Computed values

Ti3SiC2 [P63/mmc] by r²SCAN + SOC (remark: not checked against measurements) -> resistivity–mean free path product for transport along a, constant-λ approximation 15.4 ×10⁻¹⁶ Ω m², ρ₀λ product along c (constant mean free path approximation) 15.2 ×10⁻¹⁶ Ω m², directionally averaged resistivity–mean free path product, constant-λ approximation 15.4 ×10⁻¹⁶ Ω m²
first intermediate in the aqueous cleavage of the Si-O bond of Si(NH2)2(OH)-OSiH3 (a cluster model of silicon oxynitride) by HF with H3O⁺, 3 further explicit waters, etchant at 1 mol/L, its parts already together, associative path; at this point: adduct by B3LYP-D4/C-PCM -> Si-O bond distance (bond to the leaving group) 1.655 Å, Si–F bond distance (new bond) 1.715 Å, angle between the newly formed bond and the leaving-group bond 93 deg
amorphous In-Ga-Zn oxide (In:Ga:Zn = 2:3:1), O atom (bonded to 1 In and 2 Ga; 2.83 Å from the defect) at an O vacancy holding one H (charge +1; as H on metal; the missing O was bonded to 1 In and 2 Ga; nearest metals Ga at 1.7 Å, In at 2.0 Å, Ga at 2.8 Å, Ga at 2.9 Å and Ga at 3.3 Å) by HSE06 on r²SCAN geometries (remark: such values missed their lab check; a learned potential made the glass) -> ¹⁷O quadrupolar coupling constant C_Q -6.43 MHz
Nb3Al [Pm-3n], Cl on Al's site by r²SCAN + defect scattering theory (remark: not checked against measurements; the lattice has imaginary phonons in one or more functionals; may not be converged with the cell's size; may depend on the cell's size) -> dilute-limit defect resistivity per at.% 53.7 μΩ cm per at.%